First-principles data

[MVS] MoNi5Al4 (P4/mmm), +1.5% biaxial strain in the (001) plane, other dimensions held: density of states within about 0.2 eV of the Fermi energy = 0.625 states/eV per atom
[PBEsol] CaZnSiGeN₄ (I4̄), +2% biaxial strain in the (001) plane: calculated bandgap = 2.2 eV
[r²SCAN] MgLu3Rh3Cu2 (Amm2), -0.8% biaxial strain in the (001) plane: density of states within about 0.2 eV of the Fermi energy = 0.392 states/eV per atom, energy relative to the unstrained structure = 1.232 meV/atom, mean in-plane normal stress in the tension-positive convention = -1.244 GPa
[PBEsol] Mg-Ir-Cu compound Mg₄IrCu₃ (P4/mmm): lowest zone-center optical phonon frequency (negative if imaginary) = 31.34 cm⁻¹
[HISS+SOC] GaAsS₄ (I4̄): volume = 24 A^3/atom
[TM] Y4Ge3 (I-43d), at 1.5 GPa (remark: doubtful: the average over energy may be far from the value at the Fermi level itself, and can even change the other way): density of states within about 0.4 eV of the Fermi energy = 0.405 states/eV per atom
[r²SCAN+D3(BJ)] CuF₃ (copper(III) fluoride) (C2/m), +3% shear strain between [010] and [001]: photon energy at which the absorption coefficient reaches 10 μm⁻¹ = 2.160 eV, reflectivity R(λ = 589 nm) = 20.59 %, optical constant n at 589 nm = 2.590, k (589 nm) = 0.396, optical constant n at 193 nm = 0.580, k (193 nm) = 0.197
[HSE06] BaRuPF (P4/nmm): density of states within about 0.2 eV of the Fermi energy = 0.122 states/eV per atom
[r²SCAN] ZrSnSe₂S₂ (P4̄), +2.4% biaxial strain in the (110) plane, other dimensions held: energy relative to the unstrained structure = 3.404 meV/atom, mean in-plane normal stress in the tension-positive convention = 0.761 GPa
[LAK] Sr₂CdZnO₂S₂ (P3m1): ΔH_f = -2.1 eV per atom
[MS-B86bl] lanthanum nickel copper silicide La₂NiCuSi₄ (Amm2): density of states within about 0.2 eV of the Fermi energy = 0.276 states/eV per atom
[r²SCAN] Li3AuF6 (R3) (remark: doubtful: a missing or small moment may come from starting with too little spin, or none): calculated bandgap = 0.0 eV